DFT results

SnTi3 [Pm-3m], +1% uniaxial strain parallel to [111] | r²SCAN | calculated band gap 0.00 eV
Cu3S2TaTe2 [Cmm2], under an applied pressure of 4 GPa | HSE12s | calculated band gap 1.70 eV
La2O6SnSr [R-3] | DD-RSH-CAM | calculated band gap 6.68 eV
ilmenite CdO3Sn [R-3], +2.4% (10-10) biaxial strain, out-of-plane dimension fixed | RS-DDH | calculated band gap 2.99 eV [expt.: unstrained CdO3Sn (ilmenite, R-3): band gap = 3.07 eV]